Q: What does HSE06 hybrid DFT give for As on N's site next to O on N's site in wurtzite GaN (space group P63mc)?
A: The (2+/+) thermodynamic transition level above the valence band edge is 0.07 eV and the (2+/+) thermodynamic transition level below the conduction band edge is 3.13 eV.

Q: What does r²SCAN with HSE06 band edges give for interstitial O in BaSi2O5 (space group Pnma)?
A: The (-/2-) thermodynamic transition level above the valence band edge is 3.36 eV and the (-/2-) thermodynamic transition level below the conduction band edge is 3.25 eV.